Calculated properties

Q: What does transition-state theory on r²SCAN+rVV10 give for a single Mo adatom at a close-packed step on Mo(110) with Sb in every other edge site (remark: this method missed its lab check on barriers; the adatom is metastable, as it's lower once it enters or rearranges the surface; the slab's magnetism may be an artefact; the added element's arrangement is assumed)?
A: The rate per path of hopping along the step's foot (25 °C) is 0.59 s⁻¹, the rate per path of hopping along the step's foot (100 °C) is 190 s⁻¹, the rate per path of hopping along the step's foot (250 °C) is 140000 s⁻¹ and the rate per path of hopping along the step's foot (400 °C) is 5.4e+06 s⁻¹.

Q: What does transition-state theory on RPBE with r²SCAN+rVV10's prefactor give for a single Ir adatom at an A step (with a square microfacet) of Cu(111) (remark: the same calculation in r2SCAN+rVV10 missed its lab check on barriers; the adatom is metastable, as it's lower once it enters or rearranges the surface)?
A: The rate per path of hopping along the step's foot (25 °C) is 440 s⁻¹, the rate per path of hopping along the step's foot (100 °C) is 41000 s⁻¹, the rate per path of hopping along the step's foot (250 °C) is 7.3e+06 s⁻¹ and the rate per path of hopping along the step's foot (400 °C) is 1.3e+08 s⁻¹.

Q: What does transition-state theory on PBEsol with r²SCAN+rVV10's prefactor give for a single Ir adatom at a B step (with a triangular microfacet), with Sn in every second site of its edge, of Ir(111) (remark: the same calculation in r2SCAN+rVV10 missed its lab check on barriers; the adatom is metastable, as it's lower once it enters or rearranges the surface; the added element's arrangement is assumed)?
A: The rate per path of hopping along the step's foot (25 °C) is 0.0012 s⁻¹, the rate per path of hopping along the step's foot (100 °C) is 1.4 s⁻¹, the rate per path of hopping along the step's foot (250 °C) is 4400 s⁻¹ and the rate per path of hopping along the step's foot (400 °C) is 380000 s⁻¹.

Task: estimate the transition-state theory on RPBE with PBEsol's prefactor result for a single Rh adatom at an A-type step on Rh(111) with Ti in every other edge site (remark: the same calculation in r2SCAN+rVV10 missed its lab check on barriers; the added element's arrangement is assumed).
Answer: rate per path of hopping along the step's foot (25 °C) 0.10 s⁻¹, rate per path of hopping along the step's foot (100 °C) 54 s⁻¹, rate per path of hopping along the step's foot (250 °C) 70000 s⁻¹ and rate per path of hopping along the step's foot (400 °C) 3.7e+06 s⁻¹

Task: estimate the transition-state theory on r²SCAN+rVV10 with PBEsol's prefactor result for a single Ir adatom at an A step (with a square microfacet) of Ru(0001) (remark: this method missed its lab check on barriers; the slab's magnetism may be an artefact).
Answer: rate per path of hopping along the step's foot (25 °C) 4.5e-09 s⁻¹, rate per path of hopping along the step's foot (100 °C) 7.4e-05 s⁻¹, rate per path of hopping along the step's foot (250 °C) 4.7 s⁻¹ and rate per path of hopping along the step's foot (400 °C) 2200 s⁻¹